Relaxed structures from a DFT study of the reaction O-H* + SnCl2 → O-SnCl* + HCl (first ligand exchange) on hydroxylated rutile SnO2(110), with 4.7 terminal OH and 4.7 bridging OH per nm²

They can include metastable forms and reference structures, such as a clean host or a free molecule. Learned potentials proposed many of the starting structures, and made any amorphous part.

A slab (ClH23O108Sn49), relaxed in r2SCAN+rVV10 with the first 90 atoms held:
181
Lattice="11.7086 0 0 4.0184 10.9974 0 0 0 30" pbc="T T F"
H 0.828 0.143 6.003
H 3.453 1.976 6.006
H 6.062 3.806 6
H 8.692 5.643 6.003
H 11.317 7.475 6.007
H 13.927 9.304 6.001
O 2.922 1.295 6.444
O 5.537 3.125 6.444
O 8.164 4.962 6.444
O 10.786 6.794 6.445
O 13.402 8.622 6.445
O 4.319 10.459 6.444
H 6.565 1.755 6.693
H 9.187 3.588 6.692
H 11.807 5.422 6.694
H 2.718 7.256 6.695
H 5.341 9.089 6.694
H 7.963 10.921 6.693
O 7.095 1.01 7.107
O 9.716 2.843 7.107
O 12.337 4.676 7.109
O 3.249 6.51 7.108
O 5.871 8.343 7.108
O 8.492 10.176 7.108
O 9.669 0.12 8.24
O 12.29 1.953 8.241
O 3.202 3.786 8.242
O 5.824 5.619 8.24
O 8.445 7.452 8.241
O 11.066 9.284 8.242
Sn 2.659 1.777 8.392
Sn 5.279 3.61 8.392
Sn 7.901 5.443 8.391
Sn 10.522 7.275 8.392
Sn 13.143 9.109 8.392
Sn 4.056 10.942 8.392
Sn 8.5 1.793 8.464
Sn 11.122 3.626 8.466
Sn 2.034 5.459 8.466
Sn 4.655 7.292 8.465
Sn 7.277 9.125 8.466
Sn 9.898 10.958 8.466
O 4.719 1.633 8.638
O 7.339 3.466 8.635
O 9.961 5.299 8.638
O 12.582 7.132 8.639
O 3.494 8.965 8.635
O 6.116 10.798 8.637
O 7.262 0.776 9.745
O 9.883 2.609 9.745
O 12.504 4.442 9.746
O 3.417 6.274 9.745
O 6.038 8.107 9.745
O 8.659 9.94 9.746
O 11.658 0.071 10.449
O 2.571 1.904 10.45
O 5.192 3.738 10.449
O 7.813 5.571 10.449
O 10.434 7.403 10.45
O 13.055 9.236 10.45
Sn 1.314 0.911 11.747
O 5.114 1.058 11.712
Sn 3.936 2.744 11.747
O 7.735 2.891 11.712
Sn 6.556 4.577 11.747
O 10.356 4.724 11.713
Sn 9.178 6.41 11.747
O 12.977 6.557 11.713
Sn 11.799 8.243 11.747
O 3.89 8.39 11.713
Sn 14.42 10.076 11.748
O 6.511 10.223 11.714
Sn 7.173 0.905 11.802
Sn 9.794 2.737 11.802
Sn 12.415 4.57 11.802
Sn 3.328 6.403 11.802
Sn 5.949 8.236 11.802
Sn 8.57 10.069 11.803
O 9.226 0.759 11.857
O 11.847 2.592 11.857
O 2.76 4.425 11.857
O 5.381 6.258 11.858
O 8.002 8.091 11.858
O 10.623 9.924 11.857
O 2.657 1.782 13.054
O 5.278 3.615 13.054
O 7.899 5.448 13.054
O 10.52 7.281 13.055
O 13.141 9.114 13.055
O 4.054 10.947 13.054
O 7.128 0.973 13.849
O 9.742 2.807 13.848
O 12.367 4.641 13.847
O 3.278 6.473 13.847
O 5.902 8.302 13.847
O 8.522 10.136 13.847
O 12.263 1.997 15.045
O 3.177 3.83 15.049
O 11.04 9.33 15.046
Sn 5.846 0.011 15.146
Sn 11.699 0.02 15.108
O 9.642 0.165 15.06
Sn 2.608 1.85 15.099
Sn 5.228 3.681 15.102
Sn 7.85 5.517 15.098
O 5.795 5.659 15.056
Sn 10.473 7.35 15.1
O 8.419 7.498 15.051
Sn 13.093 9.183 15.101
O 4.668 1.695 15.187
Sn 8.464 1.845 15.16
O 7.286 3.529 15.187
Sn 11.087 3.678 15.152
O 9.909 5.365 15.186
Sn 13.709 5.511 15.156
O 12.531 7.197 15.184
Sn 4.62 7.344 15.151
O 3.443 9.032 15.193
Sn 7.243 9.177 15.154
O 6.066 10.859 15.178
O 9.825 2.689 16.45
O 12.453 4.516 16.448
O 5.982 8.189 16.448
O 7.19 0.855 16.46
O 3.363 6.361 16.452
O 8.604 10.036 16.455
O 2.538 1.951 17.148
O 7.766 5.632 17.15
O 11.641 0.136 17.169
O 5.146 3.773 17.165
O 10.391 7.48 17.154
O 13.005 9.305 17.158
O 7.676 2.943 18.27
O 10.309 4.785 18.258
O 12.924 6.617 18.26
O 3.853 8.453 18.296
O 6.473 10.281 18.303
O 5.063 1.097 18.41
Sn 3.881 2.79 18.443
Sn 6.526 4.621 18.428
Sn 9.153 6.45 18.427
Sn 11.77 8.286 18.442
Sn 14.397 10.122 18.428
Sn 1.301 0.972 18.475
Sn 7.138 0.964 18.517
Sn 9.745 2.807 18.507
Sn 12.369 4.637 18.506
Sn 3.276 6.478 18.513
Sn 5.907 8.292 18.501
Sn 8.519 10.12 18.509
O 9.21 0.795 18.628
O 11.813 2.639 18.641
O 2.737 4.48 18.639
O 5.352 6.287 18.643
O 7.991 8.12 18.609
O 10.59 9.957 18.697
O 2.673 1.798 19.786
O 5.302 3.597 19.807
O 7.931 5.406 19.786
O 10.552 7.234 19.795
O 13.176 9.077 19.794
O 4.045 10.947 19.797
H 8.465 4.659 20.198
H 11.081 6.489 20.209
H 13.706 8.33 20.21
H 5.822 2.886 20.258
H 4.54 10.302 20.352
O 7.004 1.451 20.481
O 9.475 3.294 20.45
O 12.116 5.117 20.457
O 2.994 6.943 20.46
O 5.803 8.718 20.461
O 8.17 10.27 20.566
H 7.454 9.621 20.765
H 8.911 2.621 20.863
H 11.595 4.434 20.903
H 2.436 6.27 20.876
H 6.851 0.685 21.046
H 5.372 8.025 20.977
Sn 3.643 1.14 21.57
Cl 1.653 0.209 22.547

A slab (ClH23O108Sn49), relaxed in r2SCAN+rVV10 with the first 90 atoms held:
181
Lattice="11.7086 0 0 4.0184 10.9974 0 0 0 30" pbc="T T F"
H 0.828 0.143 6.003
H 3.453 1.976 6.006
H 6.062 3.806 6
H 8.692 5.643 6.003
H 11.317 7.475 6.007
H 13.927 9.304 6.001
O 2.922 1.295 6.444
O 5.537 3.125 6.444
O 8.164 4.962 6.444
O 10.786 6.794 6.445
O 13.402 8.622 6.445
O 4.319 10.459 6.444
H 6.565 1.755 6.693
H 9.187 3.588 6.692
H 11.807 5.422 6.694
H 2.718 7.256 6.695
H 5.341 9.089 6.694
H 7.963 10.921 6.693
O 7.095 1.01 7.107
O 9.716 2.843 7.107
O 12.337 4.676 7.109
O 3.249 6.51 7.108
O 5.871 8.343 7.108
O 8.492 10.176 7.108
O 9.669 0.12 8.24
O 12.29 1.953 8.241
O 3.202 3.786 8.242
O 5.824 5.619 8.24
O 8.445 7.452 8.241
O 11.066 9.284 8.242
Sn 2.659 1.777 8.392
Sn 5.279 3.61 8.392
Sn 7.901 5.443 8.391
Sn 10.522 7.275 8.392
Sn 13.143 9.109 8.392
Sn 4.056 10.942 8.392
Sn 8.5 1.793 8.464
Sn 11.122 3.626 8.466
Sn 2.034 5.459 8.466
Sn 4.655 7.292 8.465
Sn 7.277 9.125 8.466
Sn 9.898 10.958 8.466
O 4.719 1.633 8.638
O 7.339 3.466 8.635
O 9.961 5.299 8.638
O 12.582 7.132 8.639
O 3.494 8.965 8.635
O 6.116 10.798 8.637
O 7.262 0.776 9.745
O 9.883 2.609 9.745
O 12.504 4.442 9.746
O 3.417 6.274 9.745
O 6.038 8.107 9.745
O 8.659 9.94 9.746
O 11.658 0.071 10.449
O 2.571 1.904 10.45
O 5.192 3.738 10.449
O 7.813 5.571 10.449
O 10.434 7.403 10.45
O 13.055 9.236 10.45
Sn 1.314 0.911 11.747
O 5.114 1.058 11.712
Sn 3.936 2.744 11.747
O 7.735 2.891 11.712
Sn 6.556 4.577 11.747
O 10.356 4.724 11.713
Sn 9.178 6.41 11.747
O 12.977 6.557 11.713
Sn 11.799 8.243 11.747
O 3.89 8.39 11.713
Sn 14.42 10.076 11.748
O 6.511 10.223 11.714
Sn 7.173 0.905 11.802
Sn 9.794 2.737 11.802
Sn 12.415 4.57 11.802
Sn 3.328 6.403 11.802
Sn 5.949 8.236 11.802
Sn 8.57 10.069 11.803
O 9.226 0.759 11.857
O 11.847 2.592 11.857
O 2.76 4.425 11.857
O 5.381 6.258 11.858
O 8.002 8.091 11.858
O 10.623 9.924 11.857
O 2.657 1.782 13.054
O 5.278 3.615 13.054
O 7.899 5.448 13.054
O 10.52 7.281 13.055
O 13.141 9.114 13.055
O 4.054 10.947 13.054
O 7.122 0.97 13.849
O 9.746 2.807 13.848
O 12.367 4.638 13.849
O 3.276 6.471 13.845
O 5.902 8.308 13.844
O 8.525 10.14 13.85
O 5.795 5.661 15.044
O 8.42 7.497 15.049
Sn 11.695 0.017 15.106
O 9.643 0.162 15.053
Sn 2.608 1.852 15.1
O 12.263 1.995 15.055
Sn 5.23 3.682 15.099
O 3.176 3.832 15.05
Sn 7.85 5.517 15.098
Sn 4.62 7.341 15.14
Sn 10.473 7.35 15.1
Sn 13.093 9.183 15.103
O 11.039 9.329 15.056
Sn 5.842 0.012 15.167
O 4.665 1.697 15.183
Sn 8.465 1.844 15.153
O 7.288 3.531 15.186
Sn 11.088 3.679 15.158
O 9.909 5.364 15.187
Sn 13.708 5.513 15.156
O 12.531 7.198 15.184
O 3.444 9.028 15.192
Sn 7.248 9.181 15.151
O 6.063 10.862 15.191
O 5.982 8.183 16.432
O 7.21 0.852 16.452
O 9.831 2.681 16.45
O 12.451 4.529 16.453
O 3.357 6.373 16.454
O 8.594 10.023 16.468
O 11.613 0.126 17.171
O 2.531 1.966 17.154
O 5.146 3.798 17.152
O 7.766 5.639 17.151
O 10.398 7.466 17.156
O 13.021 9.291 17.166
O 5.064 1.119 18.262
O 7.691 2.949 18.268
O 10.306 4.781 18.262
O 12.938 6.625 18.291
O 3.869 8.463 18.35
O 6.432 10.26 18.308
Sn 1.287 0.966 18.437
Sn 3.908 2.791 18.438
Sn 6.531 4.615 18.428
Sn 9.152 6.45 18.428
Sn 11.764 8.292 18.445
Sn 7.119 0.975 18.511
Sn 9.754 2.798 18.508
Sn 12.367 4.647 18.513
Sn 3.285 6.47 18.514
Sn 5.917 8.28 18.469
Sn 8.511 10.146 18.545
Sn 14.384 10.123 18.451
O 9.186 0.794 18.646
O 11.832 2.649 18.627
O 5.355 6.282 18.605
O 7.986 8.121 18.637
O 2.737 4.466 18.657
O 10.599 9.962 18.666
O 11.693 0.045 19.767
O 2.691 1.746 19.787
O 5.313 3.58 19.793
O 7.929 5.41 19.792
O 10.546 7.239 19.799
O 13.175 9.073 19.811
H 3.189 0.998 20.233
H 5.84 2.832 20.208
H 8.458 4.666 20.207
H 11.077 6.492 20.213
H 13.706 8.335 20.225
O 6.845 1.452 20.46
O 9.502 3.286 20.454
O 12.098 5.127 20.459
O 3.09 6.954 20.473
O 5.872 8.407 20.514
O 8.186 10.522 20.475
H 4.343 10.792 20.657
H 6.287 0.781 20.879
H 8.991 2.602 20.91
H 11.577 4.441 20.901
H 2.6 6.269 20.949
H 5.113 7.929 20.889
Sn 7.36 9.303 21.879
Cl 5.548 10.938 22.415

A slab (ClH23O108Sn49), relaxed in r2SCAN+rVV10 with the first 90 atoms held:
181
Lattice="11.7086 0 0 4.0184 10.9974 0 0 0 30" pbc="T T F"
H 0.828 0.143 6.003
H 3.453 1.976 6.006
H 6.062 3.806 6
H 8.692 5.643 6.003
H 11.317 7.475 6.007
H 13.927 9.304 6.001
O 2.922 1.295 6.444
O 5.537 3.125 6.444
O 8.164 4.962 6.444
O 10.786 6.794 6.445
O 13.402 8.622 6.445
O 4.319 10.459 6.444
H 6.565 1.755 6.693
H 9.187 3.588 6.692
H 11.807 5.422 6.694
H 2.718 7.256 6.695
H 5.341 9.089 6.694
H 7.963 10.921 6.693
O 7.095 1.01 7.107
O 9.716 2.843 7.107
O 12.337 4.676 7.109
O 3.249 6.51 7.108
O 5.871 8.343 7.108
O 8.492 10.176 7.108
O 9.669 0.12 8.24
O 12.29 1.953 8.241
O 3.202 3.786 8.242
O 5.824 5.618 8.24
O 8.445 7.452 8.241
O 11.066 9.284 8.242
Sn 2.659 1.777 8.392
Sn 5.279 3.61 8.392
Sn 7.901 5.443 8.391
Sn 10.522 7.275 8.392
Sn 13.143 9.109 8.392
Sn 4.056 10.942 8.392
Sn 8.5 1.793 8.464
Sn 11.122 3.626 8.466
Sn 2.034 5.459 8.466
Sn 4.655 7.292 8.465
Sn 7.277 9.125 8.466
Sn 9.898 10.958 8.466
O 4.719 1.633 8.638
O 7.339 3.466 8.635
O 9.961 5.299 8.638
O 12.582 7.132 8.638
O 3.494 8.965 8.635
O 6.116 10.798 8.637
O 7.262 0.776 9.745
O 9.883 2.609 9.745
O 12.504 4.442 9.746
O 3.417 6.274 9.746
O 6.038 8.107 9.745
O 8.659 9.94 9.746
O 11.658 0.071 10.449
O 2.571 1.904 10.45
O 5.192 3.738 10.449
O 7.813 5.57 10.449
O 10.434 7.403 10.45
O 13.056 9.236 10.45
Sn 1.314 0.911 11.747
O 5.114 1.058 11.712
Sn 3.936 2.744 11.747
O 7.735 2.891 11.712
Sn 6.556 4.577 11.747
O 10.356 4.724 11.713
Sn 9.178 6.41 11.747
O 12.977 6.557 11.713
Sn 11.799 8.243 11.747
O 3.89 8.39 11.713
Sn 14.42 10.076 11.748
O 6.511 10.223 11.714
Sn 7.173 0.904 11.802
Sn 9.794 2.737 11.802
Sn 12.415 4.57 11.802
Sn 3.328 6.403 11.802
Sn 5.949 8.236 11.802
Sn 8.57 10.069 11.802
O 9.226 0.759 11.857
O 11.847 2.592 11.857
O 2.76 4.425 11.858
O 5.381 6.258 11.858
O 8.002 8.091 11.858
O 10.623 9.924 11.857
O 2.657 1.782 13.054
O 5.278 3.615 13.054
O 7.899 5.448 13.054
O 10.52 7.28 13.054
O 13.141 9.114 13.054
O 4.054 10.947 13.054
O 7.125 0.972 13.846
O 9.746 2.805 13.846
O 12.371 4.64 13.848
O 3.281 6.466 13.85
O 5.905 8.301 13.846
O 8.525 10.133 13.847
Sn 5.846 0.011 15.149
Sn 11.699 0.016 15.099
O 9.642 0.163 15.05
Sn 2.607 1.849 15.113
O 12.265 1.995 15.052
Sn 5.23 3.681 15.102
O 3.176 3.829 15.065
Sn 7.851 5.511 15.096
O 5.796 5.661 15.052
Sn 4.622 7.342 15.149
Sn 10.474 7.349 15.095
O 8.417 7.493 15.054
Sn 13.099 9.182 15.099
O 11.045 9.329 15.056
O 4.665 1.696 15.193
Sn 8.465 1.843 15.155
O 7.286 3.526 15.176
Sn 11.089 3.677 15.153
O 9.91 5.363 15.184
Sn 13.711 5.513 15.164
O 12.533 7.197 15.182
O 3.447 9.027 15.177
Sn 7.244 9.175 15.154
O 6.069 10.86 15.182
O 9.825 2.688 16.447
O 12.454 4.516 16.449
O 7.193 0.862 16.452
O 3.364 6.378 16.464
O 5.965 8.206 16.452
O 8.604 10.026 16.45
O 11.63 0.109 17.149
O 7.765 5.611 17.145
O 10.4 7.465 17.146
O 2.524 1.942 17.183
O 5.149 3.791 17.162
O 13.052 9.284 17.157
O 5.047 1.097 18.346
O 7.679 2.95 18.269
O 10.314 4.78 18.263
O 12.931 6.609 18.258
O 6.489 10.286 18.341
Sn 3.902 2.785 18.442
Sn 6.525 4.622 18.442
Sn 9.155 6.436 18.41
Sn 11.783 8.281 18.417
O 3.883 8.456 18.407
Sn 1.256 0.939 18.472
Sn 7.121 0.976 18.512
Sn 9.742 2.804 18.507
Sn 12.375 4.628 18.507
Sn 3.285 6.47 18.529
Sn 5.925 8.295 18.508
Sn 8.54 10.11 18.505
Sn 14.395 10.139 18.45
O 9.184 0.8 18.636
O 11.806 2.636 18.626
O 2.747 4.469 18.638
O 7.98 8.088 18.555
O 10.628 9.959 18.63
O 5.364 6.299 18.663
O 2.599 1.852 19.775
O 5.304 3.575 19.802
O 7.939 5.406 19.787
O 10.54 7.256 19.787
O 13.163 9.065 19.798
O 4.04 10.924 19.791
H 5.839 2.838 20.219
H 8.467 4.66 20.203
H 11.065 6.515 20.208
H 13.68 8.297 20.198
O 6.901 1.465 20.469
O 9.48 3.279 20.456
O 12.12 5.124 20.453
O 2.951 6.929 20.47
O 8.387 10.114 20.514
O 5.952 8.685 20.556
H 2.749 1.442 20.653
H 6.81 9.159 20.71
H 6.385 0.795 20.935
H 8.925 2.61 20.882
H 11.614 4.437 20.91
H 2.391 6.253 20.88
H 9.044 9.507 20.877
Sn 4.386 9.776 21.567
Cl 2.001 0.412 22.41

A slab (ClH23O108Sn49), relaxed in r2SCAN+rVV10 with the first 90 atoms held:
181
Lattice="11.7086 0 0 4.0184 10.9974 0 0 0 30" pbc="T T F"
H 0.828 0.143 6.003
H 3.453 1.976 6.006
H 6.062 3.806 6
H 8.692 5.643 6.003
H 11.317 7.475 6.007
H 13.927 9.304 6.001
O 2.922 1.295 6.444
O 5.537 3.125 6.444
O 8.164 4.962 6.444
O 10.786 6.794 6.445
O 13.402 8.622 6.445
O 4.319 10.459 6.444
H 6.565 1.755 6.693
H 9.187 3.588 6.692
H 11.807 5.422 6.694
H 2.718 7.256 6.695
H 5.341 9.089 6.694
H 7.963 10.921 6.693
O 7.095 1.01 7.107
O 9.716 2.843 7.107
O 12.337 4.676 7.109
O 3.249 6.51 7.108
O 5.871 8.343 7.108
O 8.492 10.176 7.108
O 9.669 0.12 8.24
O 12.29 1.953 8.241
O 3.202 3.786 8.242
O 5.824 5.619 8.24
O 8.445 7.452 8.241
O 11.066 9.284 8.242
Sn 2.659 1.777 8.392
Sn 5.279 3.61 8.392
Sn 7.901 5.443 8.391
Sn 10.522 7.275 8.392
Sn 13.143 9.109 8.392
Sn 4.056 10.942 8.392
Sn 8.5 1.793 8.464
Sn 11.122 3.626 8.466
Sn 2.034 5.459 8.466
Sn 4.655 7.292 8.465
Sn 7.277 9.125 8.466
Sn 9.898 10.958 8.466
O 4.719 1.633 8.638
O 7.339 3.466 8.635
O 9.961 5.299 8.638
O 12.582 7.132 8.639
O 3.494 8.965 8.635
O 6.116 10.798 8.637
O 7.262 0.776 9.745
O 9.883 2.609 9.745
O 12.504 4.442 9.746
O 3.417 6.274 9.745
O 6.038 8.107 9.745
O 8.659 9.94 9.746
O 11.658 0.071 10.449
O 2.571 1.904 10.45
O 5.192 3.738 10.449
O 7.813 5.571 10.449
O 10.434 7.403 10.45
O 13.055 9.236 10.45
Sn 1.314 0.911 11.747
O 5.114 1.058 11.712
Sn 3.936 2.744 11.747
O 7.735 2.891 11.712
Sn 6.556 4.577 11.747
O 10.356 4.724 11.713
Sn 9.178 6.41 11.747
O 12.977 6.557 11.713
Sn 11.799 8.243 11.747
O 3.89 8.39 11.713
Sn 14.42 10.076 11.748
O 6.511 10.223 11.714
Sn 7.173 0.905 11.802
Sn 9.794 2.737 11.802
Sn 12.415 4.57 11.802
Sn 3.328 6.403 11.802
Sn 5.949 8.236 11.802
Sn 8.57 10.069 11.803
O 9.226 0.759 11.857
O 11.847 2.592 11.857
O 2.76 4.425 11.857
O 5.381 6.258 11.858
O 8.002 8.091 11.858
O 10.623 9.924 11.857
O 2.657 1.782 13.054
O 5.278 3.615 13.054
O 7.899 5.448 13.054
O 10.52 7.281 13.055
O 13.141 9.114 13.055
O 4.054 10.947 13.054
O 7.121 0.971 13.845
O 9.749 2.808 13.846
O 12.365 4.639 13.847
O 3.281 6.474 13.846
O 5.904 8.306 13.851
O 8.521 10.133 13.852
O 9.645 0.166 15.044
O 12.262 1.999 15.05
Sn 11.699 0.018 15.098
Sn 2.609 1.849 15.102
Sn 8.469 1.845 15.137
Sn 5.23 3.685 15.107
O 3.177 3.827 15.054
Sn 7.85 5.516 15.103
O 5.799 5.661 15.052
Sn 10.471 7.346 15.097
O 8.418 7.495 15.057
Sn 13.093 9.184 15.096
O 11.037 9.327 15.051
Sn 5.84 0.008 15.156
O 4.67 1.699 15.191
O 7.288 3.528 15.192
Sn 11.086 3.678 15.159
O 9.907 5.36 15.179
Sn 13.709 5.51 15.15
O 12.531 7.197 15.187
Sn 4.624 7.347 15.159
O 3.442 9.03 15.186
Sn 7.243 9.178 15.17
O 6.065 10.863 15.181
O 7.219 0.856 16.437
O 12.445 4.522 16.449
O 3.367 6.34 16.443
O 9.81 2.693 16.458
O 5.985 8.188 16.459
O 8.594 10.044 16.472
O 10.386 7.451 17.148
O 13.005 9.316 17.149
O 11.622 0.146 17.152
O 2.535 1.953 17.159
O 5.159 3.796 17.171
O 7.775 5.612 17.164
O 3.828 8.437 18.226
O 5.122 1.156 18.32
O 10.298 4.785 18.269
O 12.932 6.621 18.258
O 6.463 10.282 18.291
Sn 3.894 2.791 18.441
O 7.668 2.924 18.385
Sn 9.14 6.464 18.441
Sn 11.769 8.279 18.412
Sn 14.407 10.111 18.415
Sn 7.141 0.942 18.473
Sn 1.284 0.955 18.455
Sn 9.751 2.809 18.518
Sn 6.525 4.627 18.453
Sn 12.359 4.646 18.507
Sn 3.285 6.462 18.499
Sn 5.897 8.31 18.528
O 2.713 4.464 18.629
O 5.362 6.304 18.633
O 10.594 9.936 18.596
Sn 8.512 10.149 18.55
O 9.223 0.795 18.654
O 11.824 2.633 18.653
O 7.972 8.13 18.655
O 2.69 1.737 19.792
O 5.208 3.699 19.768
O 7.929 5.414 19.807
O 10.555 7.25 19.792
O 13.157 9.098 19.794
O 4.078 10.889 19.793
H 3.234 0.998 20.219
H 8.467 4.681 20.224
H 11.086 6.501 20.204
H 13.683 8.353 20.21
H 4.608 10.126 20.203
O 3.025 6.965 20.443
O 9.553 3.322 20.472
O 12.104 5.14 20.452
O 5.509 8.751 20.453
O 8.289 10.664 20.453
O 7.183 0.855 20.562
H 8.002 0.369 20.741
H 5.332 3.302 20.663
H 4.913 8.078 20.817
H 11.573 4.462 20.896
H 2.524 6.279 20.906
H 9.073 2.656 20.979
Sn 9.66 10.899 21.904
Cl 4.913 2.231 22.396
